With HSE06, we obtain for Mg2AlSn (space group I4/mmm) (remark: without LO-TO splitting) an ω_max(Γ) of 242 1/cm. Calculations on KMg4As3 (space group R-3m) (on the lattice of KMg4Sb3) with PET-MAD-S 1.6 (machine-learned potential) (remark: without LO-TO splitting) yield an ω_max(Γ) of 333 1/cm. With r²SCAN, we obtain for Ba2TlSbO6 (space group I4/m) (at a pressure of 8 GPa) (remark: without LO-TO splitting) an ω_max(Γ) of 766 1/cm. Calculations on InSbSe2 (space group R-3m) with PET-OMat-S (machine-learned potential) (remark: without LO-TO splitting) yield an ω_max(Γ) of 144 1/cm. Calculations on Na2Cu2ZrO4 (space group C2/m) with PBEsol (remark: without LO-TO splitting) yield an ω_max(Γ) of 728 1/cm. Calculations on K2NaInI4 (space group P2/m) (uniaxially strained by +1.5% along [010]) with r²SCAN (remark: without LO-TO splitting) yield an ω_max(Γ) of 130 1/cm. Calculations on KTlI2 (space group R3m) with PET-OMat-S (machine-learned potential) (remark: without LO-TO splitting) yield an ω_max(Γ) of 101 1/cm. With rigid-ion Morse (force field), we obtain for Mg6TiO8 (space group Fm-3m) (-1.5% uniaxial strain along [001]) (remark: without LO-TO splitting) an ω_max(Γ) of 784 1/cm. With HSE06, we obtain for WCu2Ni (space group I4/mmm) (remark: without LO-TO splitting) an ω_max(Γ) of 267 1/cm. With r²SCAN, we obtain for TiPdNiSn (space group F-43m) (remark: without LO-TO splitting) an ω_max(Γ) of 197 1/cm. Calculations on Zr3RhGa3Ge2 (space group P-62m) with PBEsol (remark: without LO-TO splitting) yield an ω_max(Γ) of 255 1/cm. Calculations on Mg2Sc2MoWO8 (space group C2/m) (uniaxially strained by -0.75% along [010]) with r²SCAN (remark: not the ground state; without LO-TO splitting) yield an ω_max(Γ) of 657 1/cm.